DFT results

GGA-PBEsol run on ordered In0.25Al0.75Sb0.625As0.375 (space group P3m1) finished: volume = 28.1 Å³ per atom
r²SCAN run on HfWSi2C4 (space group P3m1), P3m1 configuration, 30% heteroatomic pairs finished: density of states within about 0.4 eV of the Fermi level = 0.298 states/eV per atom, energy relative to the P3m1 order with 20% unlike pairs = 26.96 meV/atom
PET-OMAD-S (machine-learned potential) run on Zr3Pt2NiGe3 (space group P3m1), (11-20) biaxial strain, ε = -1% finished: volume = 18.2 Å³ per atom
HSE run on CsRbMgI4 (space group Cmcm) finished: energy relative to the I4mm order = 0.364 meV/atom
LAK run on gamma-lead tetragermanate, uniaxial strain ε = +2.4% along [100] finished: calculated smallest direct gap = 4.375 eV
HSE run on TiAg (space group R-3m) finished: calculated band gap = 0.00 eV
PET-OMat-S (machine-learned potential) run on Nb3Si5C8 (space group P3m1), at 9 gigapascals finished: volume = 11.5 Å³ per atom
GGA-PBEsol run on AuSnSb (space group P213) finished: volume = 24.3 Å³ per atom
r²SCAN run on Ta2Pd3Au4 (space group C2/m) finished: volume = 16.3 Å³ per atom
HISS run on ordered Hf0.75Ti0.25S2, free-standing 2D crystal finished: ionization potential = 7.31 eV
PBEsol+DMFT run on Mn2RhN (space group P-6m2) finished: largest lasting moment of a d shell in the paramagnet = 0.910 μB, largest instantaneous moment of a d shell = 2.244 μB, mass enhancement of the quasiparticles = 1.915
r²SCAN run on WIrCo2 (space group Cmcm) (remark: doubtful: it includes the strain energy of another functional's geometry) finished: formation energy = -0.10 eV per atom